First-principles data

[SevenNet-0 (machine-learned potential)] scandium aluminum oxide ScAlO3 (R3c), +3% (0001) biaxial strain, out-of-plane dimension fixed: energy relative to the unstrained cell = 27.40 meV/atom, mean in-plane stress, positive in tension = 13.75 GPa
[DFT-PBEsol] Hf2SnGeO8 (Immm), -0.5% biaxial strain in the (100) plane: energy relative to the unstrained cell = 0.655 meV/atom, mean in-plane stress, positive in tension = -1.829 GPa
[revPBE] cadmium zinc oxide CdZn5O6 (Cm), -1.2% (100) biaxial strain: energy relative to the unstrained cell = 2.525 meV/atom, mean in-plane stress, positive in tension = -2.511 GPa
[Stillinger-Weber (force field)] ordered Zn0.5Hg0.5Te (P-4m2), +1.5% (001) biaxial strain: energy relative to the unstrained cell = 2.749 meV/atom, mean in-plane stress, positive in tension = 0.938 GPa
[DFT (r2SCAN)] ordered In0.5Ga0.5AlO3 (Cm), -3% (010) biaxial strain, out-of-plane dimension fixed: energy relative to the unstrained cell = 26.49 meV/atom, mean in-plane stress, positive in tension = -13.76 GPa
[DFT (r2SCAN)] barium strontium titanium oxide Ba2SrTi3O9 (Amm2), -1.5% [100] uniaxial strain: energy relative to the unstrained cell = 2.171 meV/atom, uniaxial stress, positive in tension = -3.621 GPa
[DFT-PBEsol] CuCo2O2S2 (Imma), +1% [001] uniaxial strain: energy relative to the unstrained cell = 0.323 meV/atom, uniaxial stress, positive in tension = 0.993 GPa
[PET-OMat-S (machine-learned potential)] ordered Hf0.5Zr0.5Si0.5Ge0.5O4 (I-4m2), uniaxially strained by +3% along [110], zero transverse strain: energy relative to the unstrained cell = 8.008 meV/atom, uniaxial stress, positive in tension = 7.182 GPa
[rev-vdW-DF2] Ge2Au2Te5 (P-3m1), uniaxially strained by -2.4% along [1-100], zero transverse strain: energy relative to the unstrained cell = 4.867 meV/atom, uniaxial stress, positive in tension = -2.619 GPa
[DFT (LDA)] sodium silver selenide NaAgSe (P4/nmm), +1.5% (001) biaxial strain: energy relative to the unstrained cell = 1.761 meV/atom, mean in-plane stress, positive in tension = 0.982 GPa
[PBE+D3(BJ)] ordered In0.5Ga0.5Se (P3m1), +1.5% (0001) biaxial strain: energy relative to the unstrained cell = 3.039 meV/atom, mean in-plane stress, positive in tension = 1.285 GPa
[PET-MAD-S 1.6 (machine-learned potential)] intermetallic CoNiAl2 (Pmm2), +0.5% [001] uniaxial strain: energy relative to the unstrained cell = 0.155 meV/atom, uniaxial stress, positive in tension = 0.797 GPa
[SevenNet-l3i5 (machine-learned potential)] HfZrNbN3 (I4mm), +1.6% biaxial strain in the (001) plane: energy relative to the unstrained cell = 9.246 meV/atom, mean in-plane stress, positive in tension = 7.709 GPa
[PET-MAD-S 1.6 (machine-learned potential)] Pb2HfNbO6 (P4/mmm), +0.75% biaxial strain in the (001) plane: energy relative to the unstrained cell = 1.706 meV/atom, mean in-plane stress, positive in tension = 2.623 GPa
[SevenNet-l3i5 (machine-learned potential)] chromium manganese silicide CrMnSi2 (P2_1), uniaxially strained by +3% along [010], zero transverse strain: energy relative to the unstrained cell = 8.511 meV/atom, uniaxial stress, positive in tension = 7.343 GPa
[DFT-PBEsol] aluminum gallium phosphide Al2GaP3 (Cc), -1.5% (001) biaxial strain: energy relative to the unstrained cell = 5.689 meV/atom, mean in-plane stress, positive in tension = -2.971 GPa
[PET-OMat-S (machine-learned potential)] intermetallic Ti2NbCo2Al3 (Pmm2), -1.2% [100] uniaxial strain: energy relative to the unstrained cell = 0.621 meV/atom, uniaxial stress, positive in tension = -1.125 GPa
[DFT-PBE] ordered Sc0.5In0.5N (R-3m), +1% (0001) biaxial strain: energy relative to the unstrained cell = 2.873 meV/atom, mean in-plane stress, positive in tension = 3.981 GPa
[PET-OMAD-S (machine-learned potential)] Si7C3 (R3m), +0.75% biaxial strain in the (0001) plane: energy relative to the unstrained cell = 0.677 meV/atom, mean in-plane stress, positive in tension = 1.076 GPa
[DFT (LDA)] TiSiO4 (Cmmm), -3% (001) biaxial strain: energy relative to the unstrained cell = 27.49 meV/atom, mean in-plane stress, positive in tension = -16.75 GPa
[DFT-PBEsol] beta-Si3N4 (P6_3/m), -2.4% (10-10) biaxial strain: energy relative to the unstrained cell = 18.34 meV/atom, mean in-plane stress, positive in tension = -11.99 GPa
[DFT-PBEsol] ordered NiSi0.75Ge0.25 (Pm), -3.6% (010) biaxial strain, out-of-plane dimension fixed (remark: doubtful): energy relative to the unstrained cell = 38.35 meV/atom
[DFT (LDA)] ordered Hg0.5Zn0.5S0.5Se0.5 (R3m), uniaxially strained by -3.6% along [0001], zero transverse strain: energy relative to the unstrained cell = 12.26 meV/atom, uniaxial stress, positive in tension = -4.861 GPa
[rigid-ion Morse (force field)] wurtzite MgO (P63mc), +1% biaxial strain in the (11-20) plane: energy relative to the unstrained cell = 0.835 meV/atom, mean in-plane stress, positive in tension = 1.154 GPa